Simulation summary

Within HSE06, C13H11CdCl2NO5(0 0 1) in P21 (top layer H, then H and CN, from the bulk band edges) is found to have an EA of 2.95 eV. Within r2SCAN, the (001) surface of FeAl3 in P42/mnm (ending in Al over FeAl, from the bulk band edges) is found to have an EA of 3.47 eV.